Calculated properties

WP [P6̄m2] by PBEsol → mean density of states in a window of roughly ±0.2 eV centred on E_F 0.377 states/eV per atom, Fermi-surface average of v_F 6.890 10⁵ m/s